Computed values

Compound, Symmetry, System, Theory, Remark, Highest phonon wavenumber at q = 0 (without LO–TO splitting) [cm-1]
PdNiGeSi, Pmc21, -, SevenNet-0 (machine-learned potential), doubtful: it relaxed to a cell whose proportions differ from the given one's by over 8%; without LO-TO splitting, 341
orthorhombic Sr2ZnO3, Immm, -, DFT (PBEsol), without LO-TO splitting, 534
tetragonal PdAuAgIn, I-4m2, under biaxial strain of -2.4% in the (100) plane, r2SCAN meta-GGA, without LO-TO splitting, 169
orthorhombic MnCd3O4, Pmmm, in the unit cell of MgCd3O4, r2SCAN meta-GGA, without LO-TO splitting, 478
orthorhombic HgZnS2, Pna21, -, r2SCAN meta-GGA, without LO-TO splitting, 323
tetragonal Ga4P2AsSb, P-42m, -, PET-OMAD-S (machine-learned potential), without LO-TO splitting, 330
tetragonal Ba2VO4, I4/mmm, -, HSE06 hybrid DFT, without LO-TO splitting, 587
cubic Sr6SnSiNF, F-43m, -, r2SCAN meta-GGA, without LO-TO splitting, 398
tetragonal K3Cd2Cl7, I4/mmm, in the unit cell of Rb3Cd2Cl7, r2SCAN meta-GGA, without LO-TO splitting, 248
tetragonal KNaCd2Bi2, P4mm, in the unit cell of KNaMg2Bi2, HSE06 hybrid DFT, without LO-TO splitting, 138
BaAsF, Cmcm, -2% biaxial strain in the (001) plane, r2SCAN meta-GGA, without LO-TO splitting, 260
hexagonal Ti3Co2Ir3, P-62m, -2.4% uniaxial strain parallel to [0001], CHGNet 0.3.0 (machine-learned potential), without LO-TO splitting, 243